Calculated properties

ScSbGa$_2$O$_6$ in #27 | MACE-MPA-0+D3(BJ) (machine-learned potential) | bulk modulus: 97 GPa
NbNiGe in #189 | PBEsol | bulk modulus: 204 GPa
cubic Ti$_2$C | PET-OMAD-S (machine-learned potential) | bulk modulus: 138 GPa
NaBaBi in #216 | vdW-DF-C09 | bulk modulus: 23 GPa
ZrAuLi$_2$ in #25 | PBEsol | bulk modulus: 41 GPa
RhNi$_2$Co$_3$ in #123 | MACE-MPA-0 (machine-learned potential) | bulk modulus: 215 GPa
CuAgAl$_2$C$_2$O$_2$Cl$_8$ in #1 | HSE06+D3(BJ) | bulk modulus: 10 GPa
SbGa$_3$NAs$_3$ in #6 | MACE-MPA-0 (machine-learned potential) (remark: doubtful: it relaxed to a cell whose proportions differ from the given one's by over 8%) | bulk modulus: 51 GPa